DFT results

1. the reaction HCOOH* → COOH* + H* on Ru(10-15) precovered with 0.6 cymene per nm², 1.69 nm² cell, cymene: p-cymene: harmonic transition-state theory on rev-vdW-DF2 (remark: this method missed its lab check on clean surfaces' barriers; the search may have missed a lower arrangement of the layer) log10 of the reverse rate constant in s⁻¹ at 300 °C, per site at unit coverages 3.8